Cu6Ba3Si2Ge (space group C2/m)
functional: DFT-LDA
remark: doubtful: it includes the strain energy of another functional's geometry
ΔH_mix relative to BaCu2Si (R-3m) and BaCu2Ge (R-3m): 0.317 meV atom⁻¹